Crystal  Symmetry  System  Functional  Remark  Result
C2Ta3  P-3m1, no. 164  -  DFT-r2SCAN  -  surface energy of the lowest termination of the easiest face at the C-rich limit 2.47 J/m²; work function of the lowest termination of the easiest face at the C-rich limit 4.84 eV
Ca2SnSrTe4  Fmm2, no. 42  -  DFT-r2SCAN  -  bulk modulus 34 GPa
BeHgTe2  I-42d, no. 122  -  DD-r²SCANH with spin-orbit coupling  -  excess of the least direct gap over the band gap by DD-r2SCANH 0.00 eV
AgCaN  I4/mmm, no. 139  -  r²SCANh  -  calculated band gap 0.65 eV
Li4ZnGa2SnO8  P43212  -  r²SCAN+rVV10  -  volume 9.3 Å³ per atom
Ga3MnNb11O36W  P1, no. 1  -  DFT-r2SCAN  -  density 5.40 g/cm³; energy above competing phases 80 meV/atom; cohesive energy 6.34 eV/atom
SbSc3Te  P4/nmm, no. 129  -  DFT-r2SCAN  the magnetic order is undecided  largest atomic moment 0.33 μB; magnetisation 0.00 T; size of the spin polarisation at Fermi level 0.00 %; lead of parallel spins over the best other order 0.0 meV per magnetic atom
IrPt3Si2  I-42d, no. 122  -  DFT-r2SCAN  -  formation energy -0.79 eV per atom
Cu6GaO8  Immm  (110) surface  r²SCAN+U+rVV10  may be polar  surface energy 0.98 J/m²
Ba2H6Rh  I4/mmm, no. 139  -  DFT-r2SCAN  -  density 5.34 g/cm³; energy above competing phases 96 meV/atom; cohesive energy 3.17 eV/atom; states at Fermi level 0.09 per eV per atom
MnNi2Pt3  P-3m1, no. 164  -  DFT-r2SCAN  -  bulk modulus 201 GPa
(0001)-oriented CoS6Ta3 surface  P6_322, no. 182  -  DFT-r2SCAN  -  work function 4.52 eV
AlGe2AsO8  Cmmm  -  r²SCAN+rVV10  -  density 5.72 g/cm³; cohesive energy 5.21 eV/atom
Zn5Ti4Ta2O18  R-3  -  r²SCANh  -  calculated least direct gap 4.58 eV; density 6.30 g/cm³; energy above competing phases 30 meV/atom
(110)-oriented BeSe4Zn3 surface  I-42m, no. 121  -  r²SCAN+rVV10  -  surface energy 0.59 J/m²
Be3MgTe4  I-42m, no. 121  H_i center  the study of a defect (r²SCAN+rVV10, against HSE06's band edges)  -  defect's formation energy in mid-gap, under the growth that favours it 1.59 eV
AlO5TaZn  Cc, no. 9  -  DFT-r2SCAN  -  electronic permittivity by r2SCAN 4.23
LaCuI4  P4/nbm  (101) surface  r²SCAN+D4  -  surface energy 0.16 J/m²
F4Ge7Se12  I-4, no. 82  -  HSE06+D3  -  calculated least direct gap 2.41 eV; calculated band gap with spin-orbit coupling 2.12 eV; density 4.60 g/cm³; energy above competing phases 25 meV/atom
(102)-oriented melilite-type Ca2Ge2O7Zn surface  -  -  DFT-r2SCAN  -  surface energy 0.95 J/m²
O28Ta3TcThY11  P2, no. 3  -  PBE0  -  calculated band gap 4.23 eV
As6O25Ti5  P-31c, no. 163  -  DFT-HSE06  -  formation energy -2.04 eV per atom
K6Tl3Hg10VS20  C2  -  r²SCAN+rVV10  -  bulk modulus 24 GPa
Au2B4Ta3  Immm, no. 71  -  DFT-r2SCAN  -  volume 12.0 Å³ per atom